- SiS (silicon(II) sulfide) (Cmc2$_1$), uniaxial strain ε = +2.25% along [100]: rVV10 volume per atom 22.5 Å³/atom
- As2 Pb1 Sb2 Sn1 Zn2 (Fmm2): PBEsol volume per atom 28.6 Å³/atom